Simulation summary

We ran PBEsol on an ordered alloy formed by replacing 1 out of every 8 Al atoms with Zn in aluminum nitride (AlN) (space group P6_3mc) (WZ structure, P3m1 Al7ZnN8 cell, charge state q = 0, (10-10)[-12-10] shear loading, other σ_ij = 0) (remark: the magnetic moment jumps along the path) and found that its shear stress (true) at 1.4% applied shear strain is 1.19 GPa, its shear stress (true) at 3.5% applied shear strain is 2.90 GPa, its shear stress (true) at 7% applied shear strain is 5.57 GPa, its shear stress (true) at 10.5% applied shear strain is 8.52 GPa, its shear stress (true) at 14% applied shear strain is 11.1 GPa and its shear stress (true) at 17.5% applied shear strain is 13.1 GPa.